Simulation summary

HSE06-D3//r²SCAN+rVV10 predicts that SiMe2Cl2 adsorbed on bare monoclinic HfO2(-111) (coverage 0.76 per nm², reacted: split into SiC2H6Cl (on Hf and O) and Cl (on Hf), 1 Si-Cl bond opened) (remark: not checked against measurements; other products may be lower) has a reactive adsorption energy from the gas (negative if exothermic) of -3.01 eV.
PBEsol on HSE06 geometries gives F on O's site next to Ti on Hf's site in HfZrO4 (Pc) (polar orthorhombic phase, Hf and Zr in alternate (001) planes, charge +2, spin 1/2, on the O site with 1 Hf and 2 Zr at a mean 2.11 Å, about C1 symmetry, nucleus: Zr with 7 O at 2.02 to 2.36 Å, 2.36 Å from the atom with the most spin) (remark: hardly checked against measurements for such a metal; the isotropic part lacks core polarization) an axial ⁹¹Zr hyperfine coupling b (A∥ = a + 2b) of -0.71 MHz.
DFT (r2SCAN) predicts that a S-for-O substitution adjacent to an O self-interstitial (S$_{O}$–O$_{i}$) in monoclinic gallia (charge 0, at a 3-fold site of O, Cs symmetry, local vibrational mode: the only one, shared by the defect's O and S) (remark: its lab check passed, but had no case like this) has a harmonic wavenumber of 1039 cm-1, a harmonic wavenumber (³⁴S in place of ³²S at the defect's S) of 1032 cm-1 and a harmonic wavenumber (¹⁸O in place of ¹⁶O at the defect's O) of 999 cm-1.
rev-vdW-DF2 predicts that C_ad on RuAl(110) (mixed Al/Ru termination) (1.3 C atoms/nm², most stable site) has a largest displacement of a host atom of 0.07 Å and a strain energy of the host lattice of 0.09 eV.